| Compound | Case | Method | Remark | Initial-state ΔBE(O 1s) vs. the O mean in the defect-free film [eV] | ΔE$_{B}$(O 1s, initial state) with respect to the same site in the defect-free cell [eV] |
|---|---|---|---|---|---|
| amorphous Ga-Zn oxide (Ga:Zn = 1:5) | O atom (bonded to 4 Zn; 3.88 Å from the defect) at interstitial H (charge +1; as a hydroxyl; nearest metals Zn at 2.4 Å, Zn at 2.6 Å, Zn at 3.1 Å, Ga at 3.1 Å and Zn at 3.1 Å) | DFT (r2SCAN) | not checked against measurements; a learned potential made the glass; without the cell's charged background, about 0.2 eV higher per unit of positive charge; with the core hole its sign may differ | 0.38 | 0.11 |
| amorphous InGaZnO_x (In/Ga/Zn molar ratio 2/3/1) | O atom (bonded to 3 Ga; 3.24 Å from the defect) at an O vacancy (charge +2; the missing O was bonded to 2 In, 1 Ga and 1 Zn; nearest metals In at 2.0 Å, Zn at 2.0 Å, In at 2.4 Å, Ga at 2.6 Å and Ga at 3.6 Å) | DFT (r2SCAN) | not checked against measurements; a learned potential made the glass; without the cell's charged background, about 0.2 eV higher per unit of positive charge; with the core hole its sign may differ | 0.80 | 0.06 |